β-Ge3N4 (P63/m) by HSE06@PBE => theoretical smallest direct gap 3.285 eV
TiSnS2Se2 (C2/m), +2% [010] uniaxial strain by PBEsol => theoretical electronic band gap 0.00 eV